Task: estimate the DFT (PBEsol) result for BaSr2Ca4 [P3m1].
Answer: C33 35.09 GPa, C44 6.64 GPa, ν_VRH 0.280, v_L (polycrystal) 3.124 km/s, speed of sound (shear waves, polycrystal) 1.728 km/s and Debye temperature derived from elastic moduli 160.1 K

Q: What does DFT (PBEsol) give for MgNi2Cu3 [R-3m]?
A: The C33 is 273.4 GPa, the C44 is 49.02 GPa, the ν_VRH is 0.318, the v_L (polycrystal) is 5.396 km/s, the speed of sound (shear waves, polycrystal) is 2.788 km/s and the Debye temperature derived from elastic moduli is 408.9 K.

Task: estimate the DFT (PBEsol) result for La3FeAl3Si2 [P-62m].
Answer: C33 157.8 GPa, C44 83.01 GPa, ν_VRH 0.243, v_L (polycrystal) 5.228 km/s, speed of sound (shear waves, polycrystal) 3.047 km/s and Debye temperature derived from elastic moduli 366.0 K

Task: estimate the DFT (PBEsol) result for BiIn3Te4 [I4/mmm].
Answer: C33 68.50 GPa, C44 8.60 GPa, ν_VRH 0.366, v_L (polycrystal) 2.957 km/s, speed of sound (shear waves, polycrystal) 1.358 km/s and Debye temperature derived from elastic moduli 145.7 K

Task: estimate the PBEsol+D3(BJ) result for RbCsHCl [R3m].
Answer: C33 23.48 GPa, C44 13.53 GPa, ν_VRH 0.260, v_L (polycrystal) 2.741 km/s, speed of sound (shear waves, polycrystal) 1.561 km/s and Debye temperature derived from elastic moduli 163.6 K

Task: estimate the DFT (r2SCAN) result for CuAgF6 [R-3].
Answer: C33 92.48 GPa, C44 51.20 GPa, largest atomic spin magnetic moment 1.069 μ_B, ν_VRH 0.148, v_L (polycrystal) 3.866 km/s and speed of sound (shear waves, polycrystal) 2.485 km/s

Task: estimate the hybrid DFT (HSE06) result for Ru8GeSi7 [P4/mmm].
Answer: C33 562.7 GPa, C44 69.32 GPa and ν_VRH 0.333

Task: estimate the DFT (PBEsol) result for NiPd2Sc3 [P-3m1].
Answer: C33 189.6 GPa, C44 42.30 GPa, ν_VRH 0.338, v_L (polycrystal) 5.206 km/s, speed of sound (shear waves, polycrystal) 2.574 km/s and Debye temperature derived from elastic moduli 336.2 K

Task: estimate the DFT (PBEsol) result for InY5Se4 [I4/m].
Answer: C33 192.3 GPa, C44 24.26 GPa, ν_VRH 0.268, v_L (polycrystal) 4.674 km/s, speed of sound (shear waves, polycrystal) 2.630 km/s and Debye temperature derived from elastic moduli 301.2 K

Q: What does DFT (PBEsol) give for RuMo2V3 [P4/mmm]?
A: The C33 is 441.7 GPa, the C44 is 62.92 GPa, the ν_VRH is 0.340, the v_L (polycrystal) is 6.467 km/s, the speed of sound (shear waves, polycrystal) is 3.183 km/s and the Debye temperature derived from elastic moduli is 444.4 K.

Task: estimate the DFT (PBEsol) result for hafnium germanate [P4/nbm].
Answer: C33 483.6 GPa, C44 47.91 GPa, ν_VRH 0.353, v_L (polycrystal) 6.341 km/s, speed of sound (shear waves, polycrystal) 3.023 km/s and Debye temperature derived from elastic moduli 467.6 K

Task: estimate the DFT (r2SCAN) result for SnSc2O2 [I4/mmm].
Answer: C33 127.1 GPa, C44 11.22 GPa and ν_VRH 0.326

Task: estimate the DFT (PBEsol) result for NiIrBaSi2 [I-4m2].
Answer: C33 65.99 GPa, C44 56.34 GPa, ν_VRH 0.288, v_L (polycrystal) 3.885 km/s, speed of sound (shear waves, polycrystal) 2.119 km/s and Debye temperature derived from elastic moduli 262.4 K

Q: What does WC give for TlCsO2 [R-3m]?
A: The C33 is 135.2 GPa, the C44 is 27.09 GPa, the ν_VRH is 0.329, the v_L (polycrystal) is 3.740 km/s, the speed of sound (shear waves, polycrystal) is 1.889 km/s and the Debye temperature derived from elastic moduli is 239.9 K.

Task: estimate the DFT (PBEsol) result for Cs3F2Cl [P-3m1].
Answer: C33 30.82 GPa, C44 13.07 GPa, ν_VRH 0.314, v_L (polycrystal) 2.760 km/s, speed of sound (shear waves, polycrystal) 1.439 km/s and Debye temperature derived from elastic moduli 153.4 K

Q: What does DFT (PBEsol) give for Ba2TeH2 [I4/mmm]?
A: The C33 is 41.23 GPa, the C44 is 18.05 GPa, the ν_VRH is 0.271, the v_L (polycrystal) is 3.313 km/s, the speed of sound (shear waves, polycrystal) is 1.856 km/s and the Debye temperature derived from elastic moduli is 208.7 K.